Computed values

PET-OMat-S (machine-learned potential) gives hexagonal ZrNi2Sn in P6_3/mmc, hexagonal an energy of formation of -0.5 eV/atom.

PET-OMat-S (machine-learned potential) predicts that cubic Cs2MnI6 in Fm-3m, cubic has an energy of formation of -1.0 eV/atom.

DFT-PBEsol gives Cd4MgZnS6 in P1 an energy of formation of -0.8 eV/atom.

DFT-HSE06 predicts that monoclinic Hf4Cu11Ni in Cm, monoclinic (remark: doubtful: it includes the strain energy of another functional's geometry) has an energy of formation of -0.1 eV/atom.

As measured, SiO2 (alpha, P3121) has a formation enthalpy of -910.94 kJ/mol (298 K). LAK predicts that β-quartz SiO2 (remark: doubtful: it includes the strain energy of another functional's geometry) has an energy of formation of -3.1 eV/atom.

DFT-r2SCAN predicts that triclinic Li2TlMnBr6 in P-1, triclinic has an energy of formation of -1.4 eV/atom.

vdW-DF predicts that ScPt2Zn in P4/mmm has an energy of formation of -1.0 eV/atom.

DFT-r2SCAN predicts that tetragonal Sr2AlBiO6 in I4/m, tetragonal has an energy of formation of -2.5 eV/atom.

r2SCAN+rVV10 gives hexagonal Sc3RhNi2Sn3 in P-62m, hexagonal an energy of formation of -0.8 eV/atom.

r2SCAN+rVV10 predicts that Na6CrFeSi2C2O14 in Pm (remark: not the ground state) has an energy of formation of -2.2 eV/atom.

DFT-PBEsol predicts that monoclinic SrGaTaO5 in C2/c, monoclinic has an energy of formation of -2.8 eV/atom.

PET-OMat-S (machine-learned potential) gives orthorhombic RuCo4Al5 in Cmmm, orthorhombic an energy of formation of -0.6 eV/atom.

optB88-vdW predicts that rhombohedral Sc3C in R-3m, rhombohedral (remark: doubtful: it includes the strain energy of another functional's geometry) has an energy of formation of -0.4 eV/atom.

DFT (LDA) gives monoclinic Al2B4AsP3Sb2 in Cm, monoclinic (remark: doubtful: it includes the strain energy of another functional's geometry) an energy of formation of 0.0 eV/atom.

MACE-MPA-0 (machine-learned potential) gives Ba4HfSn3O12 in R-3m an energy of formation of -2.6 eV/atom.

DFT-r2SCAN gives tetragonal RuIrCu in P4/nmm, tetragonal an energy of formation of 0.0 eV/atom.